With r²SCAN, we obtain for Sr2CaAu4Ga3 (P-4m2) a plasma frequency of 4.24 eV, a rms Fermi velocity of 5.87 ×10⁵ m/s, a resistivity times mean free path of 16.9 ×10⁻¹⁶ Ω m², a lowest plasma frequency of 3.46 eV, a highest plasma frequency of 4.58 eV and a resistivity times mean free path along best axis of 13.9 ×10⁻¹⁶ Ω m².

With r²SCAN, we obtain for ScSe (P63/mmc) a plasma frequency of 2.51 eV, a rms Fermi velocity of 3.23 ×10⁵ m/s, a resistivity times mean free path of 29.9 ×10⁻¹⁶ Ω m², a lowest plasma frequency of 1.81 eV, a highest plasma frequency of 2.80 eV and a resistivity times mean free path along best axis of 25.7 ×10⁻¹⁶ Ω m².

Calculations on Ta3Ru4Zn (Pmmm) with r²SCAN yield a plasma frequency of 3.36 eV, a rms Fermi velocity of 4.25 ×10⁵ m/s, a resistivity times mean free path of 20.0 ×10⁻¹⁶ Ω m², a lowest plasma frequency of 2.21 eV, a highest plasma frequency of 4.19 eV and a resistivity times mean free path along best axis of 12.6 ×10⁻¹⁶ Ω m².

With r²SCAN, we obtain for tetragonal ordered MnCoNiIn0.5Ga0.5 (P-4m2, No. 115) a plasma frequency of 5.26 eV, a rms Fermi velocity of 6.89 ×10⁵ m/s, a resistivity times mean free path of 13.3 ×10⁻¹⁶ Ω m², a lowest plasma frequency of 5.25 eV, a highest plasma frequency of 5.27 eV and a resistivity times mean free path along best axis of 13.1 ×10⁻¹⁶ Ω m².

With r²SCAN, we obtain for monoclinic La3Mg7Sn4 (C2/m, No. 12) a plasma frequency of 1.86 eV, a rms Fermi velocity of 3.50 ×10⁵ m/s, a resistivity times mean free path of 54.0 ×10⁻¹⁶ Ω m², a lowest plasma frequency of 1.66 eV, a highest plasma frequency of 2.16 eV and a resistivity times mean free path along best axis of 41.5 ×10⁻¹⁶ Ω m².

With r²SCAN, we obtain for tetragonal InPdPt2 (I-4m2, No. 119) a plasma frequency of 5.09 eV, a rms Fermi velocity of 5.58 ×10⁵ m/s, a resistivity times mean free path of 11.8 ×10⁻¹⁶ Ω m², a lowest plasma frequency of 4.50 eV, a highest plasma frequency of 6.08 eV and a resistivity times mean free path along best axis of 8.15 ×10⁻¹⁶ Ω m².

Calculations on monoclinic Ni2Pt6Sn (C2/m, No. 12) with r²SCAN yield a plasma frequency of 2.70 eV, a rms Fermi velocity of 2.27 ×10⁵ m/s, a resistivity times mean free path of 17.5 ×10⁻¹⁶ Ω m², a lowest plasma frequency of 1.97 eV, a highest plasma frequency of 3.14 eV and a resistivity times mean free path along best axis of 14.4 ×10⁻¹⁶ Ω m².

With r²SCAN, we obtain for tetragonal Cu9NdSn4 (I4/mcm, No. 140) a plasma frequency of 2.69 eV, a rms Fermi velocity of 4.58 ×10⁵ m/s, a resistivity times mean free path of 34.9 ×10⁻¹⁶ Ω m², a lowest plasma frequency of 2.58 eV, a highest plasma frequency of 2.89 eV and a resistivity times mean free path along best axis of 29.8 ×10⁻¹⁶ Ω m².

With r²SCAN, we obtain for tetragonal AgTi2Zn (P4mm, No. 99) a plasma frequency of 3.61 eV, a rms Fermi velocity of 4.01 ×10⁵ m/s, a resistivity times mean free path of 16.5 ×10⁻¹⁶ Ω m², a lowest plasma frequency of 3.48 eV, a highest plasma frequency of 3.86 eV and a resistivity times mean free path along best axis of 15.7 ×10⁻¹⁶ Ω m².

With r²SCAN, we obtain for tetragonal AlGa2Mg (P4/mmm, No. 123) a plasma frequency of 10.50 eV, a rms Fermi velocity of 14.8 ×10⁵ m/s, a resistivity times mean free path of 6.86 ×10⁻¹⁶ Ω m², a lowest plasma frequency of 10.10 eV, a highest plasma frequency of 10.70 eV and a resistivity times mean free path along best axis of 6.68 ×10⁻¹⁶ Ω m².

Calculations on BaIr2Cu (R3m) with r²SCAN yield a plasma frequency of 4.35 eV, a rms Fermi velocity of 5.82 ×10⁵ m/s, a resistivity times mean free path of 18.1 ×10⁻¹⁶ Ω m², a lowest plasma frequency of 1.42 eV, a highest plasma frequency of 5.23 eV and a resistivity times mean free path along best axis of 12.5 ×10⁻¹⁶ Ω m².

Calculations on tetragonal Au4Sc3Zn (P4/mmm, No. 123) with r²SCAN yield a plasma frequency of 4.77 eV, a rms Fermi velocity of 5.94 ×10⁵ m/s, a resistivity times mean free path of 13.4 ×10⁻¹⁶ Ω m², a lowest plasma frequency of 4.07 eV, a highest plasma frequency of 5.09 eV and a resistivity times mean free path along best axis of 12.0 ×10⁻¹⁶ Ω m².